* clean Cu(100) + 3.9 Cl/nm², recoil ejection of Cu from the surface, outward kick perpendicular to the surface on the Cu atom (8 Cu-Cu plus 1 Cu-Cl surface bonds, 1.69 Å below the top atom), 1.01 nm² supercell at 0 K: RPBE on r²SCAN geometries (remark: the same calculation in r2SCAN missed its lab check on differences between elements' cohesive energies) energy cost of removing a neutral copper atom with all atomic positions fixed 3.21 eV
* the gas-phase oxidative addition Rh(CH2CHCH2)(CO)2 + CH4 → RhH(CH2CHCH2)(CH3)(CO)2: ωB97X-D3(BJ) (remark: a species has a lower, rearranged form) Hirshfeld partial charge on Rh in the reaction product 0.31 e
* amorphous gallium zinc oxide with an atomic Ga:Zn ratio of 1:2, Zn atom (bonded to 4 O; 2.45 Å from the defect) at an O vacancy holding one H (charge +1; as H on metal; the missing O was bonded to 1 Ga and 3 Zn; nearest metals Ga at 1.8 Å, Zn at 2.3 Å, Zn at 2.4 Å, Zn at 2.5 Å and Zn at 3.6 Å): LAK on r²SCAN geometries (remark: such values missed their lab check; a learned potential made the glass) ⁶⁷Zn C_Q 30.0 MHz
* WS2 (P63/mmc), 2H polytype, in shear on (0001) along [1-100], other stresses relaxed: r²SCAN+rVV10 minimum W–S distance at maximum stress among atoms that are neighbors in the unstrained crystal 2.4 Å, length of the longest original W–S bond at the stress maximum 2.41 Å